Calculated properties

According to HSE, Mg4AuGa (I422) (on the lattice of Mg4CuGa) has a lowest q = 0 optical phonon frequency ν_opt (minus sign if imaginary) of 95.00 cm^-1.